Hf2Ga intermetallic [I4/mcm, No. 140] by PBE → shear modulus of elasticity 61 GPa, Young's modulus (Y) 156 GPa